Computed values

formula  functional  remark  conduction offset (film less substrate) [eV]
tetragonal Pb$_{2}$ZrTiO$_{6}$ (110) [perovskite (100)] deposited on hexagonal Na$_{3}$P (0001)  r²SCAN+rVV10 with HSE06 band edges  this method missed its lab check  -0.12
trigonal B$_{2}$O$_{3}$ (01$\bar{1}$1) deposited on tetragonal Bi$_{2}$O$_{2}$Te (112)  r²SCAN+rVV10 with HSE06 band edges  this method missed its lab check  3.36
rhombohedral GeSb$_{2}$Te$_{4}$ (0001) deposited on cubic AlP (110)  r²SCAN+rVV10 with HSE06 band edges  this method missed its lab check  -1.12
orthorhombic Ta$_{3}$N$_{5}$ (110) deposited on tetragonal BiOF (001)  r²SCAN+rVV10 with HSE06 band edges  this method missed its lab check  0.47
tetragonal Ca$_{2}$ZnN$_{2}$ (110) deposited on monoclinic BiVO$_{4}$ (110)  r²SCAN+rVV10 with HSE06 band edges  this method missed its lab check  0.54
monoclinic Nb$_{2}$O$_{5}$ (100) deposited on rhombohedral Sb$_{2}$TeSe$_{2}$ (0001)  r²SCAN+rVV10 with HSE06 band edges  this method missed its lab check  0.22
I-42m Cu2HgSiTe4(110) on I4mm Pb2ZrTiO6(100) [perovskite (110)]  r²SCAN+rVV10 with HSE06 band edges  this method missed its lab check  0.01
tetragonal BaTiO$_{3}$ (100) deposited on tetragonal Pb$_{2}$ZrTiO$_{6}$ (110) [perovskite (100)]  r²SCAN+rVV10 with HSE06 band edges  this method missed its lab check  -0.40
rhombohedral GeSb$_{2}$Te$_{4}$ (0001) deposited on cubic MgS (100)  r²SCAN+rVV10 with HSE06 band edges  this method missed its lab check  -2.43
GaSe (0001) (P6$_{3}$/mmc) deposited on tetragonal Bi$_{2}$O$_{2}$Se (101)  r²SCAN+rVV10 with HSE06 band edges  -  0.32
cubic PbS (100) deposited on orthorhombic PbZrO$_{3}$ (001)  r²SCAN+rVV10 with HSE06 band edges  this method missed its lab check  -1.41
ferroelectric orthorhombic HfO$_{2}$ (100) deposited on rhombohedral Ge$_{4}$As$_{2}$Te$_{7}$ (0001)  r²SCAN+rVV10 with HSE06 band edges  this method missed its lab check  2.53
P21/m Bi2In4S9(001) on I-42d ZnGeAs2(110)  r²SCAN+rVV10 with HSE06 band edges  this method missed its lab check  -0.38
P2/c YTaO4(001) on P21/c Bi2O3(010)  r²SCAN+rVV10 with HSE06 band edges  this method missed its lab check  1.46
tetragonal AlGaAs$_{2}$ (001) [zincblende (100)] deposited on tetragonal AgAuF$_{4}$ (100)  r²SCAN+rVV10 with HSE06 band edges  this method missed its lab check  0.93
matlockite-type PbBrF (001) deposited on cubic PtP$_{2}$ (100)  r²SCAN+rVV10 with HSE06 band edges  this method missed its lab check  -0.06
F-43m GaP(110) on Cmcm TlI(001)  r²SCAN+rVV10 with HSE06 band edges  this method missed its lab check  0.74
rhombohedral Y$_{6}$WO$_{12}$ (11$\bar{2}$0) deposited on orthorhombic PdSe$_{2}$ (001)  r²SCAN+rVV10 with HSE06 band edges  this method missed its lab check  3.28
R-3m GeSb2Te4(0001) on R-3m YOF(0001)  r²SCAN+rVV10 with HSE06 band edges  this method missed its lab check  -3.77